Calculations on Pt3PO4F3 [R3] with MACE-MPA-0 (machine-learned potential) (remark: without LO-TO splitting) yield a highest Γ-point phonon frequency of 941 cm⁻¹.

Calculations on Ni2PdSn [F-43m] with WC (remark: without LO-TO splitting) yield a highest Γ-point phonon frequency of 219 cm⁻¹.

Calculations on Zn2PBr [P3m1] with PBE+D3(BJ) (remark: without LO-TO splitting) yield a highest Γ-point phonon frequency of 353 cm⁻¹.

Calculations on Ta2WCo9 [R3m, No. 160] with PET-OMat-S (machine-learned potential) (remark: without LO-TO splitting) yield a highest Γ-point phonon frequency of 287 cm⁻¹.

With SevenNet-0 (machine-learned potential), we obtain for cubic lead hafnium oxide (remark: without LO-TO splitting) a highest Γ-point phonon frequency of 538 cm⁻¹.

With PET-OMAD-S (machine-learned potential), we obtain for InAl2 [I4/mmm, No. 139] (remark: without LO-TO splitting) a highest Γ-point phonon frequency of 257 cm⁻¹.

With MACE-MPA-0 (machine-learned potential), we obtain for In3P2As [Imm2, No. 44] (remark: without LO-TO splitting) a highest Γ-point phonon frequency of 310 cm⁻¹.

Calculations on BAlSb2 [P-4m2] (-1.2% uniaxial strain along [110]) with MACE-MPA-0 (machine-learned potential) (remark: without LO-TO splitting) yield a highest Γ-point phonon frequency of 411 cm⁻¹.

Calculations on GeSi7 [Pmm2, No. 25] (at 4 GPa) with PET-OMat-S (machine-learned potential) (remark: without LO-TO splitting) yield a highest Γ-point phonon frequency of 520 cm⁻¹.

With PET-OMAD-S+D3(BJ) (machine-learned potential), we obtain for Hg7S4Se3 [R3m, No. 160] (remark: without LO-TO splitting) a highest Γ-point phonon frequency of 282 cm⁻¹.

Calculations on SrAl2ZrO6 [P4/mmm, No. 123] with MACE-MPA-0 (machine-learned potential) (remark: without LO-TO splitting) yield a highest Γ-point phonon frequency of 820 cm⁻¹.

With MACE-MPA-0 (machine-learned potential), we obtain for TiAlCo6 [P4/mmm] (remark: without LO-TO splitting) a highest Γ-point phonon frequency of 322 cm⁻¹.

With SevenNet-0 (machine-learned potential), we obtain for trisodium arsenide [P63/mmc, No. 194] (remark: without LO-TO splitting) a highest Γ-point phonon frequency of 189 cm⁻¹.

Calculations on titanium monosilicide [Cmmm, No. 65] with DFT (PBEsol) (remark: without LO-TO splitting) yield a highest Γ-point phonon frequency of 365 cm⁻¹.

With SevenNet-0 (machine-learned potential), we obtain for FeZrO3 [R-3, No. 148] (remark: not the ground state; without LO-TO splitting) a highest Γ-point phonon frequency of 573 cm⁻¹.

With PET-MAD-S 1.6+D3(BJ) (machine-learned potential), we obtain for W2Mo2S5Se3 [P3m1] (+2.4% biaxial strain in the (0001) plane) (remark: without LO-TO splitting) a highest Γ-point phonon frequency of 419 cm⁻¹.